DFT-r2SCAN predicts that an O atom (bonded to 1 In, 1 Ga and 1 Zn; 3.42 Å from the defect) at an O vacancy holding one H (charge +1; as H on metal; the missing O was bonded to 2 In, 1 Ga and 1 Zn; nearest metals Ga at 2.0 Å, In at 2.0 Å, In at 2.5 Å, Zn at 2.8 Å and Zn at 3.5 Å) in low-density a-InGaZnO₄ (ρ = 4.75 g/cm³) (remark: such values missed their lab check; a learned potential made the glass) has a C_Q (e²qQ/h) of ¹⁷O of 5.59 MHz and an asymmetry ηQ of the quadrupole coupling tensor of 0.14.

RPBE + defect scattering theory predicts that an aluminum antisite on the zirconium site (Al_{Zr}) in intermetallic Zr₄Al₃ (space group P6/mmm) (Zr 2e site) (remark: not checked against measurements) has a Δρ0,avg/c in the dilute limit of 20.5 μΩ cm per at.%.

vdW-DF2 gives GeH₄ on the Ti-ended clean TiN(111) slab (coverage 1.08 per nm², reacted: split into GeH (on Ti) and 3 × H (on Ti), 3 Ge-H bonds opened) (remark: the same calculation in r2SCAN+rVV10 missed its lab check) an adsorption energy of the reacted state relative to the gas-phase molecule (negative if exothermic) of -5.75 eV.

HSE06 (partly with r2SCAN force constants) + T-matrix and Boltzmann transport predicts that a vacancy on O's site in beta-Ga2O3 (space group C2/m) (fourfold O site, charge +2, no free-carrier scattering, averaged over directions) (remark: the same calculation in r2SCAN missed its lab check on dopants that give free carriers; the defect's scattering is probably a little low; a lower structure may have been missed; this charge state may not be the stable one) has a kL (300 K, defect conc. 1e17 cm⁻³) of 16.2 W m⁻¹ K⁻¹, a κ_lat(300 K) at a defect concentration of 1×10¹⁸ cm⁻³ of 16.2 W m⁻¹ K⁻¹, a κ_lat(300 K) at a defect concentration of 1×10¹⁹ cm⁻³ of 15.9 W m⁻¹ K⁻¹, a κL at 300 K with 1 × 10²⁰ defects/cm³ of 13.5 W m⁻¹ K⁻¹ and a 300 K lattice thermal conductivity at a defect density of 1E21 cm-3 of 7.62 W m⁻¹ K⁻¹.

CCSD(T)//ωB97X-D3(BJ) gives the gas-phase dissociative ionization e⁻ + SiCl2(SMe) → SiCl2 + SMe⁺ + 2 e⁻ (remark: not checked against measurements) a minimum energy thermochemically required for the reaction at 0 K of 11.10 eV.

rev-vdW-DF2 predicts that atomic N adlayer on Ru(10-15) (lateral cell area: 1.35 nm²) (remark: the surface itself rearranges; lies above a mixture of thinner and denser layers in rev-vdW-DF2) has a work function at an adsorbate density of 17.7 nm⁻² of 6.17 eV and an average QTAIM (Bader) charge per adsorbate at 17.7 nm⁻² of -0.80 e.

RPBE on rescaled r2SCAN geometries gives a free-standing (10-10) slab, 0.84 nm thick, of molybdenum phosphide (space group P-6m2) (asymmetric slab of 6 atomic layers, ordered H adlayer (9.7 atoms/nm²) on the P-terminated top surface) a density of states at the Fermi energy per conductor atom of 0.746 states/(eV atom).

DFT-PBEsol gives Ag at the Σ3 (111)[1-10] symmetric tilt grain boundary (coherent twin) in fcc Cu (1.51 solute atoms per nm²) (remark: the same calculation in r2SCAN missed its lab check; the solute's site lies off the boundary plane) a segregation energy at the most stable site, relative to the most stable site in bulk Cu (negative = bound) of 0.00 eV.

rev-vdW-DF2 gives Al(N(CH3)2)(hfac) adsorbed on Al-terminated θ-CuAl2(001) (hfac: hexafluoroacetylacetonate) a ΔΦ upon adsorption (1 adsorbate per 1.83 nm²) of 0.27 eV and a highest unscaled harmonic adsorbate frequency ω_max of 3091 cm-1.

scalar-relativistic CCSD(T) predicts that an isolated neutral Kr–La atom pair (state: lowest found, energy reference: free atoms) (remark: not checked against measurements) has an E_int at R = 0.4 Å of 5432.6 eV, an E_int at R = 0.45 Å of 3863.0 eV, an E_int at R = 0.5 Å of 2851.6 eV, an E_int at R = 0.7 Å of 985.3 eV, an E_int at R = 0.8 Å of 599.0 eV and an E_int at R = 0.9 Å of 385.7 eV.

r2SCAN+rVV10//rev-vdW-DF2 gives the fragmentation of adsorbed CCCCC into CCC and C2 adspecies on Si-terminated Mo₃Si(110) (remark: the same calculation in rev-vdW-DF2 missed its lab check; the barrier may be far too high, as the path may not begin at the reactant's lowest pose) an Ea from the adsorbed reactant of 1.60 eV.

CCSD(T)//ωB97X-D3(BJ) predicts that the gas-phase dissociative electron attachment e⁻ + TaMe3 → TaMe2⁻ + CH3 (remark: not checked against measurements; a ground state's spin is unsure) has a minimum energy thermochemically required for the reaction at 0 K of 2.47 eV.